Computed values

When In substituting for Hf (InHf) (next to 2 S, 2 Se and 2 Te) in ordered HfSSe0.5Te0.5 [Pm, no. 6] (1 in every 8 substituted) is calculated with DFT-LDA (remark: doubtful: it includes the strain energy of another functional's geometry), the substitution energy E_sub is 3.31 eV. We ran N12 on Ta substituting for Nb (TaNb) (site 1 of 3) in Nb3MoAl2C2 [P3m1, no. 156] (1 in every 12 substituted) and found that its substitution energy E_sub is 0.00 eV. We ran GGA-PBEsol on Sn substituting for Co (SnCo) in Ta2Co [I4/mcm, no. 140] (1 in every 8 substituted) and found that its substitution energy E_sub is 1.73 eV. We ran r²SCAN+SOC on Cd substituting for Sn (CdSn) in WNi9Sn2 [P4/mmm, no. 123] (1 in every 8 substituted) and found that its substitution energy E_sub is 0.43 eV. We ran r²SCAN+rVV10 on Bi substituting for Ru (BiRu) in four-layer hexagonal barium ruthenate (1 in every 8 substituted) and found that its substitution energy E_sub is 1.38 eV. When Ga substituting for Zn (GaZn) (site 2 of 2) in ordered Mg0.2Zn0.8Rh [P4/mmm, no. 123] (1 in every 16 substituted) is calculated with HSE06 hybrid DFT (remark: doubtful: it includes the strain energy of another functional's geometry), the substitution energy E_sub is -1.29 eV. When Mg substituting for Ag (MgAg) in Ba2AgZn4Ge3 [P-4m2, no. 115] (1 in every 4 substituted) is calculated with PET-OMat-S (machine-learned potential), the substitution energy E_sub is 0.01 eV. We ran HSE06 hybrid DFT on W substituting for Cr (WCr) in CrRu3 [P-6m2, no. 187] (1 in every 9 substituted) (remark: doubtful: the cells may differ in a second way, such as a distortion that only some of them made, so their differences needn't come from the stated change) and found that its substitution energy E_sub is -1.61 eV. We ran BLYP on Ag substituting for Ni in Ir2CoNiAl4 [P4/mmm] (1 in 4) (remark: doubtful: it includes the strain energy of another functional's geometry) and found that its substitution energy E_sub is 1.52 eV. When Pt substituting for Cu (PtCu) (site 1 of 3) in Ca4Cu3Al [Pmm2, no. 25] (1 in every 12 substituted) is calculated with rev-vdW-DF2 (remark: doubtful: it includes the strain energy of another functional's geometry), the substitution energy E_sub is -1.74 eV. We ran HSE06 hybrid DFT on Pb substituting for Si in Hf3Si2 [P4/mbm] (1 in 12) and found that its substitution energy E_sub is 2.62 eV. When Ge substituting for Sn (GeSn) in Ag5InSn [P4/mmm, no. 123] (1 in every 4 substituted) is calculated with optB88-vdW (remark: doubtful: it includes the strain energy of another functional's geometry), the substitution energy E_sub is 0.47 eV. When Zn substituting for Cd (next to 1 S and 3 Se) in MgCd5S2Se4 [R3] (1 in 10) is calculated with r²SCAN+D3(BJ)-ATM, the substitution energy E_sub is -0.19 eV. We ran r²SCAN+D3(BJ)-ATM on Pd substituting for Sn in Sr2SnO4 [P42/ncm] (1 in 4) and found that its substitution energy E_sub is 4.28 eV. When Au substituting for Rh (AuRh) in BaRh3B2 [P6/mmm, no. 191] (1 in every 18 substituted) is calculated with HSE06 hybrid DFT, the substitution energy E_sub is 2.22 eV. We ran GGA-PBEsol on As substituting for N (AsN) in Zr2N [I41/amd, no. 141] (1 in every 10 substituted) and found that its substitution energy E_sub is 4.07 eV. We ran MACE-MPA-0 (machine-learned potential) on Cd substituting for In (CdIn) (site 1 of 2) in CsInBr3 [R-3, no. 148] (1 in every 6 substituted) and found that its substitution energy E_sub is 0.26 eV. When Li substituting for Zn (LiZn) (site 2 of 3) in ordered CaZn2Ga1.5Al0.5 [P-4m2, no. 115] (1 in every 16 substituted) is calculated with r2SCAN meta-GGA, the substitution energy E_sub is 0.22 eV. When Rh substituting for Mn (RhMn) in Heusler MnCo2Si [Fm-3m, no. 225] (1 in every 8 substituted) is calculated with PET-OMat-S (machine-learned potential), the substitution energy E_sub is 1.31 eV. We ran HSE06 hybrid DFT on Al substituting for Sn in La2Pt3Sn [P63/mmc] (1 in 6) (remark: doubtful: it includes the strain energy of another functional's geometry) and found that its substitution energy E_sub is -0.14 eV. We ran r2SCAN meta-GGA on Pt substituting for Al (PtAl) in rhombohedral perovskite BiAlO3 (1 in every 8 substituted) and found that its substitution energy E_sub is 9.21 eV. We ran revTPSS on Ta substituting for Sc (TaSc) in ScAlGe [P4/nmm, no. 129] (1 in every 8 substituted) (remark: doubtful: it includes the strain energy of another functional's geometry) and found that its substitution energy E_sub is 1.30 eV. When Cu substituting for Ta (CuTa) (site 2 of 2) in TaIr [Pmma, no. 51] (1 in every 12 substituted) is calculated with r2SCAN meta-GGA, the substitution energy E_sub is 1.13 eV. We ran GGA-PBEsol on C substituting for N in Ti6N [P-31m] (1 in 4) and found that its substitution energy E_sub is 2.51 eV. We ran GGA-PBEsol on Ir substituting for Ti in Ti3Al [P63/mmc] (1 in 18) and found that its substitution energy E_sub is -0.86 eV. When Rb substituting for Cs in CsTlIn2I4 [P2/m] (1 in 4) is calculated with GGA-PBEsol, the substitution energy E_sub is 0.03 eV. We ran MACE-MPA-0 (machine-learned potential) on Ag substituting for In (AgIn) (11-fold site) in CaPtIn5 [P4/mmm, no. 123] (1 in every 20 substituted) and found that its substitution energy E_sub is 0.22 eV. We ran GGA-PBEsol on Cu substituting for Hf (CuHf) in hexagonal hafnium diboride (1 in every 8 substituted) and found that its substitution energy E_sub is 5.20 eV. We ran r²SCAN+rVV10 on Se substituting for S (SeS) in LuSBr [Pmmn, no. 59] (1 in every 8 substituted) and found that its substitution energy E_sub is 0.61 eV. When Bi substituting for Mo (BiMo) in gamma-molybdenum monocarbide [P-6m2, no. 187] (1 in every 18 substituted) is calculated with PET-OMat-S (machine-learned potential), the substitution energy E_sub is 7.40 eV. When Li substituting for Na in NaO4I [C2/c] (1 in 4) is calculated with DFT-LDA (remark: doubtful: it includes the strain energy of another functional's geometry), the substitution energy E_sub is 0.25 eV. When Sn substituting for Ti (SnTi) (3-fold site) in titanium aluminum carbide 312 MAX phase (1 in every 24 substituted) is calculated with PET-OMat-S (machine-learned potential), the substitution energy E_sub is 3.64 eV.